Calculated properties

1. OH-terminated α-cristobalite SiO2(101) with 4.9 single Si-OH groups per nm², band of the bend of OH bonded to Si (mixed with the Si-O stretch of OH bonded to Si; the 2nd highest in wavenumber of 3 such; one mode per cell) at the reacting site after the step O-H* + SiPh(OMe)3 → O-SiPh(OMe)2* + MeOH, in-plane cell area of 1.6 nm²: r²SCAN+rVV10 (remark: such values missed their lab check in r2SCAN+rVV10; the product may have lower forms) harmonic frequency 925 cm-1